PET-OMAD-S (machine-learned potential) predicts that CaIn₂GeCl₆ [R3, no. 146] has a shear modulus (Hill average) of 8.42 GPa, a Young's modulus (Hill average) of 22.55 GPa, an elastic constant C11 of 41.52 GPa, an elastic constant C12 of 25.84 GPa, an elastic constant C13 of 18.28 GPa and an elastic constant C33 of 22.07 GPa.
SCAN+rVV10 predicts that Al₆N₂P₃As [P3m1, no. 156] (+1% biaxial strain in the (0001) plane) has a volume of 17.3 Å³/atom.
r²SCAN-L predicts that HfNbZn₆ [P4/mmm, no. 123] has a density of states within about 0.2 eV of the Fermi level of 0.489 states/eV per atom.
DFT (PBEsol) gives lanthanum nickel borocarbide [I4/mmm, no. 139] (on the lattice of UNi2B2C) a mean distance to the nearest neighbour of 1.841 Å and a mean distance from the La site to its 4 nearest neighbours of 2.437 Å.
PET-OMAD-S (machine-learned potential) gives ZnIn₃AsSe₄ [P1, no. 1] (P1 order with 44% unlike pairs) a formation energy of -0.47 eV/atom.
DFT (PBEsol) gives Zn₂Cd₂SSe₃ [P4̄2₁m, no. 113] a mean electron effective mass of 0.08 m_e.
GLLB-SC predicts that calcium dicarbide [I4/mmm, no. 139] (-1.2% biaxial strain in the (110) plane) has a hole mass (harmonic mean over directions) of 1.905 m_e.
DFT (PBEsol) predicts that Sr₂Zn₃Al₅ [P4̄m2, no. 115] has a formation energy of -0.24 eV/atom.